Calculated properties

## ordered Cs2CdSe1.5S0.5 (Cm)
MACE-MPA-0 (machine-learned potential) results
cell volume per atom: 39.1 Å³/atom

## LiScAlBiO6 (R3), uniaxial strain ∥ [1-100]: -1.5%
PET-OMat-S (machine-learned potential) results
cell volume per atom: 11.3 Å³/atom

## Hf3Ti6CN2 (C2/m)
PBEsol results
cell volume per atom: 14.7 Å³/atom

## La2YO3 (P-3m1), biaxially strained by -1.2% in the (0001) plane
MACE-MPA-0 (machine-learned potential) results
cell volume per atom: 15.7 Å³/atom

## La2Ni (I4/mcm)
PBEsol results
cell volume per atom: 25.3 Å³/atom

## CaHfCu2 (P4/mmm)
HSE06 results
cell volume per atom: 19.8 Å³/atom

## ordered Mg0.2Hg0.8Se0.2Te0.8 (Imm2)
LC-ωPBE results
cell volume per atom: 31.8 Å³/atom

## Cu2Ge3O8 (C2/m)
SOGGA results
remark: not the ground state
cell volume per atom: 10.3 Å³/atom